Computed values

We ran rVV10 on Pt$_{3}$S$_{3}$Te$_{2}$Se (Cm, monoclinic) and found that its bulk modulus is 50 GPa.
We ran PBEsol on the Sc$_{6}$ZnTe$_{2}$ (10$\bar{1}$0) surface (P$\bar{6}$2m, hexagonal) (20.0 Å thin film) and found that its surface energy is 1.04 J/m2.
When FeCo$_{3}$Pt$_{2}$Ni$_{6}$ (Immm, orthorhombic) is calculated with PBEsol, the formation energy is -0.05 eV/atom.
We ran r2SCAN+SOC on Ag7Cu2 (C2/m) and found that its volume is 16.0 Å³/atom.
When the YMoN$_{3}$ (100) surface (Ama2, orthorhombic) (5.6 Å thin film) is calculated with HSE06, the computed smallest direct gap is 2.372 eV.
We ran r²SCAN on a S$_{N}$ center (next to 5 Hf and 1 Zr) in Hf$_{5}$ZrC$_{3}$N$_{3}$ (Amm2, orthorhombic) (S doping level: 8.33%) and found that its density of states within about 0.4 eV of the Fermi level is 0.211 states/eV per atom.
We ran r2SCAN+rVV10 on the (110) surface of Co4CuGa5 (P4/mmm) (4.0 Å film) (remark: doubtful) and found that its spin polarisation near the Fermi level is -50.62 %.
When a Sr$_{Rh}^{×}$ center (site 3 of 3) in Sr$_{2}$Rh$_{4}$NiSb$_{3}$ (P$\bar{4}$m2, tetragonal) (calculated in a cell of 30 atoms) is calculated with PBEsol+DMFT, the largest lasting moment of a d shell in the paramagnet is 0.367 μB and the largest instantaneous moment of a d shell is 1.147 μB.
When ScPbIO$_{6}$ (P312, trigonal) is calculated with r²SCAN, the hole mass (harmonic mean over directions) is 0.684 m_e.
We ran r²SCAN on the LaYIrGa (010) surface (Amm2, orthorhombic) (6.2 Å thin film) and found that its mean distance to the nearest neighbour is 2.673 Å, its distance between the film's outermost nuclei is 4.649 Å and its shortest distance between two atoms is 2.513 Å.
We ran PET-OMat-S (machine-learned potential) on a Cu$_{Te}^{×}$ center in Cu$_{3}$VSe$_{2}$Te$_{2}$ (Cmm2, orthorhombic) (32 atoms per supercell, pure elements as reference) and found that its formation energy is 2.75 eV.
We ran SCAN+rVV10 on the (100) surface of Ba2IrO4 (I4/mmm) (4.0 Å film) (remark: doubtful: it includes the strain energy of another functional's geometry) and found that its surface energy is 1.00 J/m2.
When a N$_{i}^{×}$ center in Hf$_{3}$B$_{2}$Bi (P6$_{3}$/mmc, hexagonal) (36 atoms per supercell, pure elements as reference) is calculated with r²SCAN (remark: doubtful), the formation energy is -0.94 eV.
When the Rb$_{2}$HOBr (010) surface (P2$_{1}$/m, monoclinic) (8.8 Å thin film) is calculated with PBEsol+D3(BJ), the ionization potential is 4.77 eV.
We ran HSE06 on a V$_{Sc}^{×}$ center in Sc$_{2}$Pt$_{9}$Zn (P4/mmm, tetragonal) (calculated in a cell of 24 atoms) and found that its density of states within about 0.4 eV of the Fermi level is 0.640 states/eV per atom.
We ran r²SCAN on an In$_{Au}$ center in Y$_{5}$Rh$_{2}$Au (Fmmm, orthorhombic) (on 1 of 4 sublattice sites) and found that its substitution energy is 0.51 eV.
When the (001) surface of LiCdBO$_{3}$ (lithium cadmium borate) (P$\bar{1}$, triclinic) (11.0 Å thin film) is calculated with HISS+SOC, the computed band gap is 5.21 eV.
We ran HSE06 on a (010)-oriented film of Au$_{2}$Zn$_{2}$Al (≈14-Å-thick layer, indices in the ordered crystal's lattice basis) and found that its density of states within about 0.2 eV of the Fermi level is 0.308 states/eV per atom.
We ran sX-LDA on the corundum-type indium sulfide (10$\bar{1}$0) surface (3.8 Å thin film) and found that its computed band gap is 2.49 eV. Experimentally, bulk In2S3 (I41/amd) has a band gap of 2.1 eV.
We ran LDA on the Ca$_{3}$Cu$_{2}$Al$_{7}$ (100) surface (C2/m, monoclinic) (4.5 Å thin film) and found that its work function is 3.82 eV.
When the (001) surface of TlNiO$_{3}$ (thallium nickelate) (Pnma, orthorhombic) (7.8 Å thin film) is calculated with HSE06 (remark: doubtful: it includes the strain energy of another functional's geometry), the surface energy is 0.82 J/m2.
When Ag3FS2SeTe (Cm) is calculated with SevenNet-0 (machine-learned potential), the bulk modulus is 25 GPa.
We ran PBEsol on a (111)-oriented film of VPd$_{3}$ (thickness ≈ 11 Å, Pt substituted for the outermost Pd) and found that its mean distance to the nearest neighbour is 2.626 Å, its height between the outermost atoms is 8.881 Å and its distance from a replaced site to the nearest atom of the rest of the film is 2.551 Å.
When a V$_{Ni}^{×}$ center (14-fold site) in IrCoNi$_{2}$Al$_{4}$ (I4mm, tetragonal) (calculated in a cell of 32 atoms) is calculated with mBEEF, the density of states within about 0.4 eV of the Fermi level is 0.334 states/eV per atom, the spin polarisation near the Fermi level is -2.35 %, the net spin moment of the cell is 6.418 μB and the largest spin moment on one atom is 1.233 μB.
When an Ag$_{Cd}$ center in NiCdF$_{6}$ (R$\bar{3}$, rhombohedral) (on 1 of 4 sublattice sites) is calculated with vdW-DF2, the net spin moment of the cell is 1.001 μB and the largest spin moment on one atom is 0.526 μB.
When the (11-20) surface of Ir3Co4 (R-3m) (6.6 Å film) is calculated with LDA (remark: doubtful: it includes the strain energy of another functional's geometry), the surface energy is 3.46 J/m2.
We ran LDA+U on a Mn$_{Sn}^{×}$ center in Ba$_{3}$MnSn$_{2}$O$_{9}$ (P$\bar{3}$m1, trigonal) (calculated in a cell of 30 atoms) (remark: doubtful: the moment doesn't fit the electron count, so bands are partly filled on this k-mesh) and found that its net spin moment of the cell is 9.224 μB and its largest spin moment on one atom is 3.154 μB.
We ran r²SCAN on the (100) surface of MoP2 (Cmc21) (7.8 Å film) and found that its density of states within about 0.2 eV of the Fermi level is 0.718 states/eV per atom.
When the TaTi$_{2}$O$_{6}$ (001) surface (P4$_{2}$/mnm, tetragonal) (4.5 Å thin film) is calculated with SevenNet-l3i5 (machine-learned potential), the surface energy is 1.54 J/m2.
When IrPt4Ni7 (P-3m1) is calculated with AM05, the density of states within about 0.4 eV of the Fermi level is 1.457 states/eV per atom, the spin polarisation near the Fermi level is -46.74 % and the largest spin moment on one atom is 0.794 μB.
When Ni substituting for Ga (site 2 of 2) in β-Ga2Se3 (Cc) (8.33% Ni) is calculated with PBEsol+DMFT, the largest lasting moment of a d shell in the paramagnet is 0.675 μB and the largest instantaneous moment of a d shell is 1.079 μB.
We ran r²SCAN on a neutral P vacancy (site 2 of 2) in Nb2AsP (Cm) (24-atom cell, from the pure elements) and found that its formation energy is 4.66 eV.